{"compound": "rutile magnesium fluoride", "system": "B interstitial", "method": "r2SCAN", "Bader charge of the B atom in charge state +3 [e]": 2.53, "Bader charge of the B atom in charge state +2 [e]": 1.75, "Bader charge of the B atom in charge state +1 [e]": 1.02, "Bader charge of the B atom in charge state 0 [e]": 0.13, "Bader charge of the B atom in charge state -1 [e]": -0.62}
{"compound": "anatase titanium dioxide", "space_group": "I4_1/amd, tetragonal", "system": "B interstitial", "method": "r2SCAN", "Bader charge of the B atom in charge state +3 [e]": 2.42}